Computed values

Formula, Space group, System, Theory, Work function Φ [eV]
orthorhombic ScWO4, "Cmmm, No. 65", "(010) surface, 6.9 Å film", HSE06, 4.5
ZrTaSi, -, "(001)-oriented film, about 7 Å thick (on the ordered crystal's own axes), with Nb for the outermost Zr", PBEsol, 3.9
SrAg2GaSn, Imm2, "(010) surface, 9.0 Å film", LDA, 3.9
GdP, -, "(001) film, about 8 Å thick, with Zr for the outermost Gd", PBEsol, 4.0
L12 AuCu3, Pm-3m, "(311) surface, 5.6 Å film", r2SCAN+SOC, 4.7
layered LiMoO2, "R-3m, No. 166", "(10-10) surface, 5.6 Å film", PBEsol, 4.2
AuAg4Sn, -, "(010) film, about 9 Å thick (on the ordered crystal's own axes), with Sb for the outermost Sn", PBEsol, 4.5
trigonal Ti3MoAl2, "P-3m1, No. 164", "(10-10) surface, 7.7 Å film", LDA, 4.0
LuAgSn, -, "(10-10)-oriented film, about 8 Å thick", BEEF-vdW, 4.7
RuRhCoAl, P3m1, "(11-20) surface, 5.4 Å film", HSE06, 4.2
trigonal BaCaZn2Sn2, "P-3m1, No. 164", "(11-20) surface, 7.0 Å film", PBEsol, 3.8
tetragonal Ti2VCN2, "I4/mmm, No. 139", "(110) surface, 8.3 Å film", PBEsol, 3.4
TaIr, Pmma, "(001) surface, 9.6 Å film", HSE06, 4.2
rhombohedral SrAl, "R-3m, No. 166", "(11-20) surface, 8.9 Å film", HSE03, 3.2
YRh2Zn4, P42/mnm, "(100) surface, 14.7 Å film", HSE06, 4.0
Zr3RhN, -, "(110) film, about 9 Å thick (on the ordered crystal's own axes)", PBEsol, 3.3